Computed values

CaSc2VO6 (space group P1)
functional: r2SCAN+U
net magnetization: 0.1 Bohr magnetons per atom

Mg$_{2}$FeRhAs$_{2}$ (space group Ibam, #72)
functional: r²SCAN
net magnetization: 0.0 Bohr magnetons per atom

Rb2VTeSe2 (space group C2/m)
functional: r2SCAN+rVV10
net magnetization: 0.0 Bohr magnetons per atom

Ni$_{2}$Sb (space group P4/nmm, #129)
functional: r²SCAN
net magnetization: 0.0 Bohr magnetons per atom

NpB$_{12}$H$_{12}$ (space group P1, #1)
functional: r²SCAN
net magnetization: 0.2 Bohr magnetons per atom

Sc$_{2}$MnGa$_{8}$ (space group P4/mmm, #123)
functional: r²SCAN
net magnetization: 0.0 Bohr magnetons per atom

trigonal Sc2NaRb3Cl9 (space group #164)
functional: r2SCAN+rVV10
net magnetization: 0.1 Bohr magnetons per atom

FePt2Cu (space group Pmmm)
functional: r²SCAN
net magnetization: 1.0 Bohr magnetons per atom

MnGaTaO6 (space group P42nm)
functional: r2SCAN+U
net magnetization: 0.0 Bohr magnetons per atom

LaNpTe$_{6}$ (space group Amm2, #38)
functional: r2SCAN+rVV10
net magnetization: 0.0 Bohr magnetons per atom

Ti$_{2}$FeP (space group P2$_{1}$/m, #11)
functional: r²SCAN
net magnetization: 0.0 Bohr magnetons per atom

La$_{5}$Zn$_{2}$Bi (space group I4/mcm, #140)
functional: r²SCAN
net magnetization: 0.1 Bohr magnetons per atom

C$_{17}$H$_{15}$CuNO$_{4}$ (space group P-1, #2)
functional: r2SCAN+rVV10
net magnetization: 0.0 Bohr magnetons per atom

Gd$_{2}$Ni$_{17}$ (space group P6$_{3}$/mmc, #194)
functional: r²SCAN
net magnetization: 0.3 Bohr magnetons per atom
experimental value: saturation moment per atom = 0.493 μB (possible nickel contamination, not corrected)

Rb$_{2}$K$_{2}$IrO$_{4}$ (space group C2/m, #12)
functional: r²SCAN
net magnetization: 0.0 Bohr magnetons per atom

iseite (Mn$_{2}$Mo$_{3}$O$_{8}$)
functional: r2SCAN+U
net magnetization: 0.0 Bohr magnetons per atom

ZrTiZn$_{4}$ (space group Pmmm, #47)
functional: r²SCAN
net magnetization: 0.0 Bohr magnetons per atom

LaFe$_{6}$Al$_{6}$ (space group Immm, #71)
functional: r²SCAN
net magnetization: 1.0 Bohr magnetons per atom

Sc6CrRh5 (space group Immm)
functional: r²SCAN
net magnetization: 0.0 Bohr magnetons per atom

K2Ni2TeO6 (space group C2/m)
functional: r2SCAN+U
net magnetization: 0.0 Bohr magnetons per atom

BaSrVS$_{4}$ (space group P2$_{1}$/m, #11)
functional: r2SCAN+rVV10
net magnetization: 0.1 Bohr magnetons per atom

Sr3LaCo2Ta2O12 (space group Pm)
functional: r2SCAN+U
net magnetization: 0.0 Bohr magnetons per atom

La$_{3}$PtGe$_{3}$ (space group C2/m, #12)
functional: r²SCAN
net magnetization: 0.1 Bohr magnetons per atom

Rb2AgNp3S8 (space group P1)
functional: r2SCAN+rVV10
net magnetization: 0.6 Bohr magnetons per atom